Computed values

According to r2SCAN+rVV10, (0001)-oriented wurtzite Al0.67Sc0.33N between short-circuited ruthenium-terminated RuAl(001) electrodes (8 cation planes thick, ordered alloy with zigzag chains of the rarer cation, CsCl-type RuAl strained to fit the film, abrupt single-domain model, at the interface that the polarization points toward) (remark: not checked against measurements; the electrode is strained by up to 5.5%) has a surface density of contacts between the film's Sc and the electrode's Ru of 14.5 per nm², a smallest interatomic separation between film-side Sc and electrode-side Ru of 2.52 angstrom and an interatomic distance averaged over Sc(film)···Ru(electrode) contacts of 2.96 angstrom.